DFT results

| Compound | Symmetry | Theory | Shear modulus [GPa] | Young's modulus [GPa] |
|---|---|---|---|---|
| Sb3SeS3 | P-1, #2 | r2SCAN+rVV10 | 10 | 24 |
| Zr2TaC2 | P-3m1, #164 | DFT-r2SCAN | 49 | 134 |
| Zr3GaC | Cmcm, #63 | DFT-r2SCAN | 95 | 232 |
| Zn3SeS2 | Fdd2, #43 | r2SCAN+rVV10 | 33 | 87 |
| Ba2CuGa | R3m, #160 | DFT (LDA) | 6 | 16 |
| InTeS | P21/c, #14 | r2SCAN+rVV10 | 16 | 41 |
| SrNi2(AsO4)2 | R-3, #148 | r2SCAN+U | 46 | 113 |
| NaDyO2 | I41/amd, #141 | DFT-r2SCAN | 65 | 163 |